First-principles data

According to PET-MAD-S 1.6 (machine-learned potential), the (100) surface plane of MgO2Zn [Pmn21, #31] (8.2 Å thick film) has a surface energy of 1.35 J/m².
According to LDA, the (11-20) surface plane of O2PbSn [R3m, #160] (7.6 Å thick film) has a surface energy of -0.04 J/m².
At the PBE level, the (111) surface plane of Cu (6.2 Å thick film) shows a surface energy of 1.31 J/m². Measurements on Cu (Fm-3m) find a mean surface energy of 1.72 J/m² (solid at melting point).
According to r2SCAN, the (11-20) surface of Ga2AlSb3 [P3m1] (6.5 Å film) (remark: doubtful: it includes the strain energy of another functional's geometry) has a surface energy of 0.62 J/m².
At the PW91 level, the (100) surface plane of IrSi2Ti [Pmn21, #31] (5.9 Å thick film) (remark: doubtful: it includes the strain energy of another functional's geometry) shows a surface energy of 1.43 J/m².
According to PBE+D3, the (11-20) surface plane of AlAsInP [P3m1, #156] (4.1 Å thick film) (remark: doubtful: it includes the strain energy of another functional's geometry) has a surface energy of 0.60 J/m².
At the PET-OMat-S (machine-learned potential) level, the (10-10) surface plane of AuLiSn2 [P-3m1, #164] (11.3 Å thick film) shows a surface energy of 0.51 J/m².
At the PBE level, the (0001) surface plane of Cu3Sn [P63/mmc, #194] (6.4 Å thick film) (remark: doubtful: it includes the strain energy of another functional's geometry) shows a surface energy of 0.77 J/m².
At the PBEsol level, the (110) surface of zinc-blende GaN [F-43m] (11.3 Å film) shows a surface energy of 1.94 J/m².
According to LDA, the (10-10) surface plane of AlC2V [P63mc, #186] (14.3 Å thick film) (remark: doubtful: it includes the strain energy of another functional's geometry) has a surface energy of 2.16 J/m².
At the PET-OMat-S (machine-learned potential) level, the (110) surface plane of CoFe3Ni2 [Pmmm, #47] (4.1 Å thick film) shows a surface energy of 2.11 J/m².
At the MACE-MPA-0 (machine-learned potential) level, the (110) surface of SiO2 [I-4] (18.8 Å film) (remark: doubtful) shows a surface energy of 1.56 J/m². In the lab, SiO2 (phase not stated) shows a mean surface energy of 0.287 J/m² (surface free energy in vacuo).
According to LDA, the (010) surface plane of Si4TiZr [Amm2, #38] (7.2 Å thick film) (remark: doubtful: it includes the strain energy of another functional's geometry) has a surface energy of 2.25 J/m².
According to LDA, the (110) surface plane of AgCuNiSn [F-43m, #216] (6.7 Å thick film) (remark: doubtful: it includes the strain energy of another functional's geometry) has a surface energy of 1.49 J/m².
According to PET-OMAD-S (machine-learned potential), the (10-10) surface plane of Cl2CsRb [P-3m1, #164] (4.0 Å thick film) has a surface energy of 0.14 J/m².
At the RPBE level, the (11-20) surface plane of N2SiZn [P3m1, #156] (4.6 Å thick film) (remark: doubtful: it includes the strain energy of another functional's geometry) shows a surface energy of 1.21 J/m².
According to PBEsol, the (11-20) surface plane of ferroelectric LiO3Ta (7.7 Å thick film) has a surface energy of 1.45 J/m².
At the r2SCAN level, the (11-20) surface of AlBAs2 [R3m] (9.3 Å film) (remark: doubtful: it includes the strain energy of another functional's geometry) shows a surface energy of 0.67 J/m².
At the r2SCAN+rVV10 level, the (001) surface plane of gamma-CuTi-type AgZr (6.5 Å thick film) shows a surface energy of 2.80 J/m².
According to r2SCAN, the (110) surface of CsRb3 [Fm-3m] (8.0 Å film) (remark: doubtful: it includes the strain energy of another functional's geometry) has a surface energy of 0.09 J/m².
At the r2SCAN level, the (001) surface of CaBi2 [Cmcm] (9.1 Å film) shows a surface energy of 0.48 J/m².
At the PBEsol level, the (11-20) surface of Cd2SeTe [P3m1] (4.4 Å film) (remark: doubtful: it includes the strain energy of another functional's geometry) shows a surface energy of 0.23 J/m².
According to PBEsol, the (10-10) surface plane of Fe2P-type GePt2 (11.8 Å thick film) has a surface energy of 1.58 J/m².
According to PBE, the (100) surface plane of tetragonal HfO2 (8.9 Å thick film) (remark: doubtful: it includes the strain energy of another functional's geometry) has a surface energy of 1.39 J/m².
At the MACE-MPA-0 (machine-learned potential) level, the (001) surface of CoPtAl2 [P21] (9.4 Å film) shows a surface energy of 2.08 J/m².
At the RPBE level, the (001) surface plane of Si2Ta [I4/mmm, #139] (12.2 Å thick film) shows a surface energy of 1.73 J/m².
At the PBE level, the (10-10) surface of wurtzite ZnS [P63mc] (6.6 Å film) (remark: doubtful: it includes the strain energy of another functional's geometry) shows a surface energy of 0.37 J/m².
According to PET-OMat-S+D3(BJ) (machine-learned potential), the (11-20) surface of Ga2BAs3 [P3m1] (5.8 Å film) has a surface energy of 0.75 J/m².
At the PBE level, the (001) surface plane of MnP-type NiSi (11.2 Å thick film) shows a surface energy of 1.83 J/m².
At the r2SCAN+rVV10 level, the (11-20) surface plane of Br3Cl3Cs2Ti [R3m, #160] (7.4 Å thick film) shows a surface energy of 0.19 J/m².
According to optB88-vdW, the (100) surface plane of NbO4V [Imm2, #44] (4.0 Å thick film) (remark: doubtful: it includes the strain energy of another functional's geometry) has a surface energy of 0.56 J/m².
According to PBE, the (101) surface plane of bct In (8.1 Å thick film) has a surface energy of 0.33 J/m². Experimentally, In (I4/mmm) has a mean surface energy of 0.63 J/m² (generally measured just below melting point).